DFT results

HSE06 gives the (11-20) surface of CaZnGe in P63/mmc (6.4 Å film) (remark: doubtful: it includes the strain energy of another functional's geometry) an E_surf of 1.14 J/m².

HISS gives a (100) slab of Ti₂Pt (about 8 Å thick, with Rh for the outermost Pt) an average DOS within approximately ±0.2 eV of the Fermi level of 0.502 states/eV per atom.

HSEsol gives Mg₃Si₂ in P4/mbm, No. 127 an average DOS within approximately ±0.4 eV of the Fermi level of 0.246 states/eV per atom.

SCAN+rVV10 predicts that the (100) surface plane of SrSnS₂ in P2₁/m, No. 11 (8.4 Å film) has an electron affinity of 3.16 eV.

HSE06 gives Ag substituting for Cd in Pb3CdSSe3 in P1 (1 in 4) (remark: doubtful: it includes the strain energy of another functional's geometry) an energy of substitution of 1.51 eV.

HSE06 gives the (110) surface plane of RuIr₃ in P4/mmm, No. 123 (9.5 Å film) (remark: doubtful: it includes the strain energy of another functional's geometry) an E_surf of 3.50 J/m².

HSE06 gives substitutional phosphorus on the nitrogen site (P_N) (site 2 of 2) in Zr₈Al₄CN₃ in P3̄m1, No. 164 (1 in 9) an average DOS within approximately ±0.4 eV of the Fermi level of 0.295 states/eV per atom.

HSE06 predicts that the (112̄0) surface plane of InCuGa₂O₄ in P6̄m2, No. 187 (6.0 Å film) (remark: doubtful: the cells may differ in a second way, such as a distortion that only some of them made, so their differences needn't come from the stated change) has an ionization energy of 5.12 eV.

PBEsol gives MgSc₂Se₄ spinel a hole effective mass (harmonic mean over directions) of 0.402 m_0.

r2SCAN gives Ag substituting for Pd in BaPdZn2 in Cmcm (1 in 8) an average DOS within approximately ±0.4 eV of the Fermi level of 0.464 states/eV per atom.

r²SCAN+rVV10 gives a neutral Pt vacancy (next to 3 Ni and 9 Pt) in CoPt2Ni2 in R3m (35-atom cell) an average DOS within approximately ±0.4 eV of the Fermi level of 0.963 states/eV per atom, a spin polarization around the Fermi energy of -60.54 %, a net μ_spin per cell of 29 μ_B and a maximum spin magnetic moment on a single atom of 2.143 μ_B.

HSE06 predicts that the (110) surface plane of ordered Hf₀.₅Zr₀.₅Ag in P4mm, No. 99 (7.3 Å film) (remark: doubtful: it includes the strain energy of another functional's geometry) has an E_surf of 1.71 J/m².

PBEsol predicts that substitutional phosphorus on the selenium site (P_Se) in ordered PbS₀.₂₅Se₀.₅Te₀.₂₅ in Cmmm, No. 65 (1 in 8) has a calculated occupied-unoccupied gap of 0.000 eV.

LDA gives the (110) surface plane of TiTaNbIr in F4̄3m, No. 216 (8.9 Å film) a work function Φ of 4.20 eV.

HSE06@PBE gives a sheet of 4H-PbI2 in P63mc (3 layers) an ionization energy of 6.68 eV.

mTASK gives substitutional barium on the tantalum site (Ba_Ta) in LiNbO3-type LiTaO₃ (1 in 8) a net μ_spin per cell of 3 μ_B and a maximum spin magnetic moment on a single atom of 0.637 μ_B.

PBEsol predicts that a neutral sulfur monovacancy (V_S) (next to 3 Ni and 1 S) in Ni₃CuS₈ in R3̄, No. 148 (24-atom cell) has an average nearest-neighbor outward relaxation at the defect site of 0.100 Å and a maximum host-atom displacement of 0.141 Å.

HSE06 gives Rb substituting for Cs in Cs2ThCl6 in Fm-3m (1 in 8) (remark: doubtful: it includes the strain energy of another functional's geometry) an energy of substitution of 0.26 eV.

HISS predicts that the (112̄0) surface plane of ordered Sc₂In₀.₅Ga₀.₅N in P6̄m2, No. 187 (4.8 Å film) has a calculated energy gap of 0.00 eV.

rev-vdW-DF2 predicts that the (100) surface plane of Li₂TlAsS₄ in I4̄2m, No. 121 (13.2 Å film) has an ionization energy of 6.03 eV.

r²SCAN+SOC predicts that a neutral tantalum-on-molybdenum antisite defect (Ta_Mo) in TaNb₆MoC₄ in P3m1, No. 156 (48-atom cell) has an average DOS within approximately ±0.4 eV of the Fermi level of 0.386 states/eV per atom.

PET-OMat-S (machine-learned potential) gives Ti₃Ga₂ in C2/m, No. 12 an atomic volume of 16.3 Å^3/atom.

PBEsol gives V substituting for Te in Li2MnTeO6 in R3 (1 in 4) a calculated width of the largest electronic gap close to EF of 0.652 eV and a calculated occupied-unoccupied gap of 0.000 eV.

r²SCAN+rVV10+SOC predicts that the (110) surface plane of Hf₂ZrIrN in Cmcm, No. 63 (6.2 Å film) has a calculated energy gap of 0.00 eV.